SiGe (Ge fraction 0.75)/SiSn (Sn fraction 0.125) heterojunction, coherently strained to (001)-oriented Ge by HSE06 + spin-orbit coupling → Ec(Si0.875Sn0.125) - Ec(Si0.25Ge0.75) -0.402 eV, calculated Eg(Si0.25Ge0.75) 0.788 eV
proustite Ag3AsS3(11-20) with a fcc Co(111) overlayer by r2SCAN+rVV10 (remark: this method failed a lab check: work of separation) → work of separation per unit area 1.88 J/m^2